Computed values

hexagonal MnZrO3 [P6_3cm]
functional: r2SCAN+U
saturation magnetization: 0.32 T

rhombohedral Ni2RhSn4 [R-3m]
functional: DFT-r2SCAN
Fermi-level density of states: 0.37 per eV per atom

LiNdGeO4 [Pbcn]
functional: DFT-r2SCAN
ratio of bulk to shear moduli (K/G): 1.98
longitudinal sound velocity: 6.29 km/s
shear-wave speed cs: 3.45 km/s
average sound velocity: 3.85 km/s
T_Debye: 504 K
minimum lattice thermal conductivity: 1.4 W/(m K)

SrCoN [Pnma]
functional: DFT-r2SCAN
Co NQCC (absolute value): 53.7 MHz
position of the highest-frequency peak in the cobalt NQR spectrum: 11.5 MHz
electric field gradient Vzz at N: -0.96 ×10²¹ V/m²
EFG asymmetry parameter η at the N site: 0.89
N NQCC (absolute value): 0.474 MHz
position of the highest-frequency peak in the nitrogen NQR spectrum: 0.461 MHz

orthorhombic Y2Al2SnSi [Amm2]
functional: DFT-r2SCAN
electric field gradient Vzz at Al: -1.66 ×10²¹ V/m²
EFG asymmetry parameter η at the Al site: 0.56
Al NQCC (absolute value): 5.90 MHz
position of the highest-frequency peak in the aluminum NQR spectrum: 1.68 MHz
electric field gradient Vzz at Sn: -9.68 ×10²¹ V/m²
EFG asymmetry parameter η at the Sn site: 0.98

triclinic Zn2Cr3O8 [P-1]
functional: r2SCAN+U
Nv at 300 K: 7.8e+19 cm^-3
energy separation to the next valence band of the same spin: 0.17 eV
ΔE to VB top of opposite spin: 0.95 eV

orthorhombic WIr2 [Cmcm]
functional: DFT-r2SCAN
Im ε_inter at ħω = 3 eV: 29
Im ε_inter at ħω = 5 eV: 14

Sc2IrGa2 [P4/mbm]
functional: DFT-r2SCAN
ωp: 3.85 eV
Fermi velocity vF (rms): 4.55 ×10⁵ m/s
resistivity–mean free path product (ρλ): 15.5 ×10⁻¹⁶ Ω m²
minimum plasma frequency: 2.23 eV
plasma frequency along the direction where it is highest: 5.87 eV
resistivity × MFP along the best axis: 6.84 ×10⁻¹⁶ Ω m²

rhombohedral Sc6Mg7 [R-3m]
functional: DFT-r2SCAN
L*: 77
a*: 1
b*: 8
CIELAB chroma: 8

orthorhombic CaV2O4 [Fddd]
functional: r2SCAN+U
first-neighbor distance r(V–O): 2.01 Å
first-neighbor distance r(Ca–O): 2.19 Å

tetragonal Y2ScIn9 [P4/mmm]
functional: DFT-r2SCAN
Y 4d PDOS at EF (states/eV/Y atom): 0.53
Sc 3d PDOS at EF (states/eV/Sc atom): 0.72
In 5s PDOS at EF (states/eV/In atom): 0.13
In 5p PDOS at EF (states/eV/In atom): 0.27

hexagonal Mn4FeZnN2 [P-6m2]
functional: DFT-r2SCAN
remark: metallic, and in good metals electrons carry most of the heat
ratio of bulk to shear moduli (K/G): 1.23
longitudinal sound velocity: 5.75 km/s
shear-wave speed cs: 3.59 km/s
average sound velocity: 3.96 km/s
T_Debye: 524 K
minimum lattice thermal conductivity: 1.4 W/(m K)

Zr3CuZn2 [P4/mmm]
functional: DFT-r2SCAN
Zn NQCC (absolute value): 1.44 MHz
position of the highest-frequency peak in the zinc NQR spectrum: 0.431 MHz

rhombohedral Cu2Au4ZnIn [R-3m]
functional: DFT-r2SCAN
ωp: 7.88 eV
Fermi velocity vF (rms): 12.2 ×10⁵ m/s
resistivity–mean free path product (ρλ): 9.96 ×10⁻¹⁶ Ω m²
minimum plasma frequency: 7.18 eV
plasma frequency along the direction where it is highest: 8.21 eV
resistivity × MFP along the best axis: 9.25 ×10⁻¹⁶ Ω m²

Sc8Ru2Pt [Imm2], 99Ru Mössbauer spectrum
functional: DFT-r2SCAN
isomeric shift of ruthenium referred to Ru metal: 0.19 mm/s
ruthenium nuclear quadrupole coupling e²Qq: 0.64 mm/s
electric field gradient Vzz at Ru: 8.22 ×10²¹ V/m²
EFG asymmetry parameter η at the Ru site: 0.21

hexagonal InAlS3 [P6_1]
functional: DFT-r2SCAN
Al NQCC (absolute value): 3.74 MHz
position of the highest-frequency peak in the aluminum NQR spectrum: 1.04 MHz

PbY2O2 [I4/mmm]
functional: DFT-r2SCAN
ωp: 4.94 eV
Fermi velocity vF (rms): 9.28 ×10⁵ m/s
resistivity–mean free path product (ρλ): 21.8 ×10⁻¹⁶ Ω m²
minimum plasma frequency: 0.55 eV
plasma frequency along the direction where it is highest: 6.04 eV
resistivity × MFP along the best axis: 14.7 ×10⁻¹⁶ Ω m²

K2NaFeO3 [Cmme]
functional: r2SCAN+U
elastic stiffness C44: 17.0 GPa
elastic stiffness C55: 39.0 GPa
elastic stiffness C66: 23.2 GPa

rhombohedral Sc7CBr12 [R3]
functional: DFT-HSE06
calculated Eg: 0.6 eV

monoclinic Pd6Cu2In [C2/m]
functional: DFT-r2SCAN
mean Bader atomic volume of palladium: 15.8 Å^3
mean Bader atomic volume of copper: 11.7 Å^3
mean Bader atomic volume of indium: 14.4 Å^3

cubic Ta8CN7 [Fm-3m]
functional: DFT-r2SCAN
cell volume per atom: 11 Å³/atom

tetragonal Ca2Au7Ga [P-4m2]
functional: DFT-r2SCAN
Fermi-level density of states: 0.28 per eV per atom

Ni6SbAs [P4/mmm]
functional: DFT-r2SCAN
As NQCC (absolute value): 6.67 MHz
position of the highest-frequency peak in the arsenic NQR spectrum: 3.33 MHz

AlGeBr5 [Cc]
functional: r2SCAN+rVV10
first-neighbor distance r(Al–Br): 2.27 Å
first-neighbor distance r(Ge–Br): 2.34 Å